DFT results

| compound | symmetry | case | theory | remark | result | experiment |
|---|---|---|---|---|---|---|
| La2CdAs4 | P21 | - | r2SCAN meta-GGA | - | bulk modulus B$_0$ 63 GPa | - |
| Zn4In3GaAs4Te4 | P1 | - | r2SCAN+rVV10 | - | E$_f$ -0.42 eV per atom | - |
| Sc$_2$BAs$_3$O$_{12}$ | P6$_3$/m | - | r2SCAN meta-GGA | - | calculated min. direct gap 4.92 eV | - |
| HfTaC$_2$ | P4/nmm | - | r2SCAN meta-GGA | - | ρ$_{calc}$ 13.56 g/cm3; formation energy with respect to competing phases 33 meV/atom; cohesive energy 8.28 eV per atom; Fermi-level density of states 0.22 per eV per atom | Ta0.5Hf0.5C (alloy, rock salt, Fm-3m): density 13.6 g/cm³ (X-ray diffraction) |
| LaY$_2$In$_3$O$_9$ | P6$_3$cm | - | r2SCAN meta-GGA | - | E$_f$ -2.83 eV per atom | - |
| KLiAgAsSe$_2$S$_2$ | C2 | - | r2SCAN+rVV10 | - | atomic volume 24.0 Å³/atom | - |
| NbRh$_5$(010) | Cmmm | - | r2SCAN meta-GGA | - | molecular H$_2$O adsorption energy (DFT, r2SCAN) -0.44 eV | - |
| AgBi$_2$Te$_4$ | R-3m | orbitals: Ag Bi Te | r2SCAN+rVV10 | - | monolayer ionization potential 5.36 eV; vacuum level difference across the freestanding monolayer 0.00 eV; calculated band gap increase from bulk to freestanding monolayer 0.00 eV; net sheet magnetisation of a free-standing layer 0 μB per nm²; exfoliation energy (E$_{exf}$) 23.1 meV/Å^2 | - |
| Ca2Bi2O7 | C2/c | (001) surface | r2SCAN meta-GGA | may be polar | specific surface energy 1.07 J/m^2 | - |
| AgNiF$_3$ | Pnma | - | r2SCAN meta-GGA | - | ρ$_{calc}$ 6.17 g/cm3; formation energy with respect to competing phases -9 meV/atom; cohesive energy 3.87 eV per atom | - |
| MoGeSi | Cmcm | - | r2SCAN meta-GGA | - | bulk modulus B$_0$ 197 GPa | - |
| Sc$_2$TaS$_6$ | C2/m | - | r2SCAN+D4 | - | atomic volume 20.8 Å³/atom | - |
| NiMo$_2$O$_7$ | P-3 | - | r2SCAN+U+rVV10 | - | shear modulus 41 GPa; Young's modulus of elasticity 101 GPa | - |
| RbCrTe2 | R-3m | - | r2SCANh | - | atomic volume 31.2 Å³/atom | - |
| NiGa16Sn7O40 | Pmm2 | - | DFT (PBEsol) | - | atomic volume 11.8 Å³/atom | - |
| Se$_{48}$S$_7$ | C2 | - | HSE06 hybrid DFT | - | E$_f$ 0.00 eV per atom | - |
| BaLa7As6SeS | Pmmm | - | r2SCAN+rVV10 | - | E$_f$ -1.97 eV per atom | - |
| Hf$_7$AgB$_{12}$Bi | P3m1 | - | r2SCAN meta-GGA | - | E$_f$ -0.90 eV per atom | - |
| Mg$_2$NiHg | Fm-3m | - | HSE06 hybrid DFT | - | ρ$_{calc}$ 7.54 g/cm3; formation energy with respect to competing phases 87 meV/atom | - |
| SrBiZnVO$_6$ | Pnma | - | r2SCAN meta-GGA | - | atomic volume 15.0 Å³/atom | - |
| Li$_2$In$_2$GeSe$_6$(201) | Cc | - | r2SCAN+rVV10 | - | specific surface energy 0.45 J/m^2 | - |
| CdZn4S5 | I-4 | P on S's site | the study of a defect (r2SCAN+rVV10, along one configuration coordinate) | - | room-temperature linewidth of the acceptor emission band 0.35 eV; Huang–Rhys parameter S of the defect center 13.1 | - |
| mercury beryllium technetium selenide (Hg32Be7TcSe40) | P-4, tetragonal | - | r2SCAN+rVV10 | - | shear modulus 16 GPa; Young's modulus of elasticity 44 GPa | - |
| K$_2$Ba$_2$ZrTiTa$_2$O$_{12}$ | R-3m | - | a fit to the RPA's screening (on r2SCAN's bands) | - | inverse screening length μ 1.40 Å⁻¹ | - |
| (NO$_2$)$_8$Au(PF$_6$)$_7$F$_6$ | Cmmm | - | HSE06+D3 | - | total magnetic moment per atom 0.00 μ_B/atom | - |
| Ni$_3$B$_4$ | Immm | - | DFT (PBEsol) | - | bulk modulus B$_0$ 269 GPa | - |
| Ag11Be2Al11Te24 | C2 | - | HSEsol | - | total magnetic moment per atom 0.00 μ_B/atom | - |
| FeCo$_3$Sb$_4$ | C2/m | - | r2SCAN meta-GGA | - | calculated band-gap energy 0.00 eV | - |
| MnNi$_3$Sn$_2$ | P-3m1 | - | r2SCAN meta-GGA | - | ρ$_{calc}$ 9.05 g/cm3; formation energy with respect to competing phases 74 meV/atom; cohesive energy 4.12 eV per atom; Fermi-level density of states 0.39 per eV per atom | - |
| Pb$_3$Ti$_2$O$_7$(100) | Cmc2$_1$ | atoms: as cut, against: water | r2SCAN+rVV10 | - | E$_{vac}$ − E$_{VBM}$ (semilocal DFT) 4.87 eV; electron affinity (semilocal DFT) 2.25 eV | - |
| NbCoGa5 | P4/mmm | - | r2SCAN meta-GGA | - | bulk modulus B$_0$ 134 GPa | - |
| Cu$_2$MnN$_2$(10-11) | R-3m | - | r2SCAN meta-GGA | - | specific surface energy 0.81 J/m^2 | - |